{"compound": "Σ85 (920)[001] symmetric tilt grain boundary in fcc Al", "method": "DFT-r2SCAN", "remark": "this method missed its lab check", "GB energy [J/m2]": 0.684, "excess volume per area, ΔV/A [Å]": 0.42}
{"compound": "asymmetric 25° (-2 2 0 5)/(-1 1 0 1) grain boundary in hcp Ru", "method": "DFT-PBEsol", "remark": "not checked against measurements", "GB energy [J/m2]": 1.58}
{"compound": "Σ37 (750)[001] symmetric tilt grain boundary in bcc Nb", "method": "RPBE", "remark": "the same calculation in r2SCAN missed its lab check", "GB energy [J/m2]": 0.787}
{"compound": "Σ21 (111) twist grain boundary in rock-salt MgO", "method": "DFT-r2SCAN", "remark": "not checked against measurements", "GB energy [J/m2]": 1.453, "GB excess volume per unit area [Å]": 0.20}
{"compound": "Σ3 [1-10] asymmetric tilt grain boundary with (771)/(113) boundary planes in fcc Ag", "method": "DFT-PBEsol", "remark": "the same calculation in r2SCAN missed its lab check; sensitive to the k-points", "GB energy [J/m2]": 0.288}
{"compound": "the (212) twin boundary in rutile TiO2", "method": "DFT-HSE06", "remark": "not checked against measurements; may depend on the cell's size", "GB energy [J/m2]": 0.882}
{"compound": "Σ87 (11 -7 2)[11-2] symmetric tilt grain boundary in bcc Mo", "method": "DFT-r2SCAN", "remark": "this method missed its lab check", "GB energy [J/m2]": 2.206, "excess volume per area, ΔV/A [Å]": 0.29}
{"compound": "Σ29 (520)[001] symmetric tilt grain boundary in CsCl-type RhAl", "method": "DFT-r2SCAN", "remark": "not checked against measurements", "GB energy [J/m2]": 1.643, "excess volume per area, ΔV/A [Å]": 0.51}
{"compound": "the (21-32) twin boundary in hcp Zr", "method": "RPBE", "remark": "the same calculation in r2SCAN missed its lab check", "GB energy [J/m2]": 0.639}
{"compound": "(32-54) twin interface in MoP (WC type)", "method": "RPBE", "remark": "not checked against measurements", "GB energy [J/m2]": 1.638}
{"compound": "the asymmetric 46.8° grain boundary (1 -12 8)/(14 -3 2) (Σ19) in fcc Cu", "method": "RPBE", "remark": "not checked against measurements", "GB energy [J/m2]": 0.61}
{"compound": "asymmetric 48.2° grain boundary (5 -7 1)/(-1 -1 1) (Σ15) in L12 Al3Sc", "method": "DFT-PBEsol", "remark": "not checked against measurements", "GB energy [J/m2]": 1.08}
{"compound": "the asymmetric 42° grain boundary (5 -1 2)/(2 -1 -1) in MnP-type RhSi", "method": "DFT-r2SCAN", "remark": "not checked against measurements; a lower structure may exist", "GB energy [J/m2]": 1.16}
{"compound": "the asymmetric 51.7° grain boundary (6 -8 5)/(2 0 -1) (Σ25) in CsCl-type NiAl", "method": "RPBE", "remark": "not checked against measurements; may depend on the cell's size", "GB energy [J/m2]": 1}
{"compound": "asymmetric 43.2° grain boundary (5 -8 4)/(-10 -2 1) (Σ35) in CsCl-type RuAl", "method": "DFT-PBEsol", "remark": "not checked against measurements", "GB energy [J/m2]": 1.71}
{"compound": "Σ83 (119)[1-10] symmetric tilt grain boundary in diamond-cubic Si", "method": "DFT-r2SCAN", "remark": "not checked against measurements; a lower structure may exist; may depend on the cell's size", "GB energy [J/m2]": 0.605, "GB excess volume per unit area [Å]": 0.17}
{"compound": "(11-24)[1-100] symmetric tilt grain boundary in AlB2-type TiB2", "method": "RPBE", "remark": "not checked against measurements; a lower structure may exist", "GB energy [J/m2]": 3.262}
{"compound": "Σ21 (111) twist grain boundary in fcc Rh", "method": "DFT-r2SCAN", "remark": "this method missed its lab check", "GB energy [J/m2]": 0.679, "excess volume per area, ΔV/A [Å]": 0.10}
{"compound": "asymmetric 21.8° grain boundary (1 -5 3)/(1 -17 5) (Σ21) in fluorite NiSi2", "method": "DFT-r2SCAN", "remark": "not checked against measurements", "GB energy [J/m2]": 1.04}
{"compound": "asymmetric 60° grain boundary (0 -1 3)/(3 -2 3) in D023 Al3Zr", "method": "RPBE", "remark": "not checked against measurements", "GB energy [J/m2]": 0.98}
{"compound": "asymmetric 61.9° grain boundary (1 -5 5)/(-7 -1 1) (Σ17) in fcc Ir", "method": "DFT-PBEsol", "remark": "not checked against measurements", "GB energy [J/m2]": 1.37}
{"compound": "the Σ17 (530)[001] symmetric tilt grain boundary in C11b MoSi2", "method": "DFT-PBEsol", "remark": "not checked against measurements", "GB energy [J/m2]": 1.741}
{"compound": "the Σ65 (970)[001] symmetric tilt grain boundary in bcc Ta", "method": "DFT-r2SCAN", "remark": "this method missed its lab check", "GB energy [J/m2]": 0.947, "excess volume per area, ΔV/A [Å]": 0.13}
{"compound": "Σ15 (5-12)[11-2] symmetric tilt grain boundary in CsCl-type IrAl", "method": "DFT-PBEsol", "remark": "not checked against measurements", "GB energy [J/m2]": 1.533}
{"compound": "the asymmetric 46.4° grain boundary (12 -11 5)/(16 -3 -5) (Σ29) in bcc W", "method": "DFT-PBEsol", "remark": "not checked against measurements", "GB energy [J/m2]": 2.68}
{"compound": "the Σ29 (423)[11-2] symmetric tilt grain boundary in fcc Au", "method": "RPBE", "remark": "the same calculation in r2SCAN missed its lab check", "GB energy [J/m2]": 0.288}
{"compound": "Σ51 (117)[1-10] symmetric tilt grain boundary in diamond-cubic C", "method": "DFT-HSE06", "remark": "not checked against measurements; a lower structure may exist", "GB energy [J/m2]": 3.681}
{"compound": "symmetric tilt grain boundary on the (305) plane about the [010] axis in WSi2 (C11b structure)", "method": "DFT-r2SCAN", "remark": "not checked against measurements; a lower structure may exist", "GB energy [J/m2]": 2.106, "GB excess volume per unit area [Å]": 0.25}
{"compound": "Σ37 (610)[001] symmetric tilt grain boundary in rock-salt TiN", "method": "DFT-PBEsol", "remark": "not checked against measurements", "GB energy [J/m2]": 2.197}
{"compound": "Σ3 (112)[1-10] symmetric tilt grain boundary in rock-salt HfN", "method": "DFT-r2SCAN", "remark": "not checked against measurements", "GB energy [J/m2]": 1.732, "excess volume per area, ΔV/A [Å]": 0.79}
{"compound": "the (22-45) twin boundary in WC-type TaN", "method": "DFT-r2SCAN", "remark": "not checked against measurements; a lower structure may exist", "GB energy [J/m2]": 3.287, "GB excess volume per unit area [Å]": 0.98}
{"compound": "the Σ5 (310)[001] symmetric tilt grain boundary in θ-CuAl2", "method": "DFT-PBEsol", "remark": "not checked against measurements", "GB energy [J/m2]": 0.285}